First-principles data

Crystal	Case	Functional	Remark	Result
amorphous indium gallium oxide (1:5 In:Ga) with one O replaced by Cl	mean across sites	DD-PBE0	a learned potential made the glass; not checked against measurements; the sites that gave a value needn't be typical	energy of the oxygen vacancy filling reaction with half a molecule of Cl₂ (defect charge +2 unfilled and +1 filled, Fermi level at the conduction band minimum, negative if favoured) -2.79 eV
amorphous gallium zinc oxide (5:1 Ga:Zn) with one O replaced by F	O site, first coordination shell in the undefected structure: 2 Ga (1.81, 1.92 Å) + 1 Zn (2.02 Å)	HSE06	a learned potential made the glass; not checked against measurements; one site in one model	energy of the oxygen vacancy filling reaction with half a molecule of F₂ (defect charge 0 unfilled and +1 filled, Fermi level at the conduction band minimum, negative if favoured) -3.72 eV; energy of the oxygen vacancy filling reaction with half a molecule of F₂ (defect charge +2 unfilled and +1 filled, Fermi level at the conduction band minimum, negative if favoured) -5.09 eV
amorphous indium gallium oxide (1:2 In:Ga) with one O replaced by Cl	O site, first-shell Ga at 1.88, 1.94, 2.03 and 2.07 Å in the undefected cell	HISS	a learned potential made the glass; not checked against measurements; one site in one model; includes a lasting rearrangement of the glass	energy of the oxygen vacancy filling reaction with half a molecule of Cl₂ (defect charge 0 unfilled and +1 filled, Fermi level at the conduction band minimum, negative if favoured) -0.48 eV; energy of the oxygen vacancy filling reaction with half a molecule of Cl₂ (defect charge +2 unfilled and +1 filled, Fermi level at the conduction band minimum, negative if favoured) -1.29 eV
fluorine-on-oxygen substitutional defect in amorphous indium-gallium-zinc oxide (In:Ga:Zn molar ratio of 1:3:2)	O site, first coordination shell in the undefected structure: 2 Ga (1.82, 1.88 Å) + 1 Zn (1.94 Å)	DD-PBE0	a learned potential made the glass; not checked against measurements; one site in one model	energy of the oxygen vacancy filling reaction with half a molecule of F₂ (defect charge 0 unfilled and +1 filled, Fermi level at the conduction band minimum, negative if favoured) -3.44 eV
amorphous gallium zinc oxide (1:1 Ga:Zn) with one O replaced by Cl	O site, first coordination shell in the undefected structure: 2 Ga (1.86, 1.87 Å) + 1 Zn (1.93 Å)	HSE06 (relaxed in HSE06)	a learned potential made the glass; not checked against measurements; one site in one model	energy of the oxygen vacancy filling reaction with half a molecule of Cl₂ (defect charge 0 unfilled and +1 filled, Fermi level at the conduction band minimum, negative if favoured) -1.27 eV; energy of the oxygen vacancy filling reaction with half a molecule of Cl₂ (defect charge +2 unfilled and +1 filled, Fermi level at the conduction band minimum, negative if favoured) -2.60 eV
nitrogen-on-oxygen substitutional defect in amorphous indium-gallium-zinc oxide (In:Ga:Zn molar ratio of 1:4:1)	mean value from 5 sites with 3 Ga surrounding the replaced O	HSE06	a learned potential made the glass; not checked against measurements, and a related check on crystals missed	energy of the oxygen vacancy filling reaction with half a molecule of N₂ (defect charge 0 unfilled and -1 filled, Fermi level at the conduction band minimum, negative if favoured) -0.37 eV